{"compound": "Ca/a-ZrO2 gate stack", "method": "DFT (r2SCAN)", "remark": "a learned potential made the glass; this method failed a lab check: effective work function on HfO₂", "effective work function [eV]": 3.549}
{"compound": "Mo3Ir/a-Al2O3 gate stack", "method": "DFT (r2SCAN)", "remark": "a learned potential made the glass; this method failed a lab check: effective work function on HfO₂", "effective work function [eV]": 4.216}